Calculated properties

compound; symmetry; system; theory; result
SrBiO2Cl; Cmcm; on the lattice of SrBiO2Br; PBEsol; "mean nearest-neighbour distance 2.481 Å; avg. NN distance at the Cl site (16 neighbors) 3.622 Å"
Pd₂NiSi₆; Immm, No. 71; at the lattice parameters of Co₂NiSi₆; LDA; "mean nearest-neighbour distance 2.232 Å; avg. NN distance at the Pd site (8 neighbors) 2.337 Å"
MoSeTe; P-6m2; +2% biaxial strain in the (0001) plane, other dimensions held; PBE+D3(BJ); "mean nearest-neighbour distance 2.639 Å; d_min(Te–first shell) 2.710 Å; largest Te–ligand distance in the first coordination shell 2.710 Å"
Cu2O; Pn-3m; +2.4% biaxial strain in the (001) plane, other dimensions held; r2SCAN; "mean nearest-neighbour distance 1.873 Å; d_min(Cu–first shell) 1.873 Å; largest Cu–ligand distance in the first coordination shell 1.873 Å"
hafnium disulfide (HfS₂); -; ultrathin sheet, +1% uniaxial strain along the shortest lattice vector; PBE; "mean nearest-neighbour distance 2.553 Å; thickness between the outermost atoms 2.877 Å; d_min(Hf–first shell) 2.553 Å; largest Hf–ligand distance in the first coordination shell 2.562 Å; in-plane transverse strain -0.187 %"
KLaSn₂O₆; P4/mmm, No. 123; (001) in-plane biaxial strain of +3%, no out-of-plane cell relaxation; r2SCAN; "mean nearest-neighbour distance 2.225 Å; d_min(O–first shell) 2.024 Å; largest O–ligand distance in the first coordination shell 2.108 Å"
Ge₂Ga₂Te₅; P-3m1, No. 164; (0001) in-plane biaxial strain of +3%, no out-of-plane cell relaxation; rev-vdW-DF2; "mean nearest-neighbour distance 2.881 Å; d_min(Ge–first shell) 2.942 Å; largest Ge–ligand distance in the first coordination shell 3.015 Å"
Y2GeSiO7; Cm; +3% uniaxial strain along [001], other dimensions held; r2SCAN; "mean nearest-neighbour distance 1.791 Å; d_min(Ge–first shell) 1.747 Å; largest Ge–ligand distance in the first coordination shell 1.760 Å"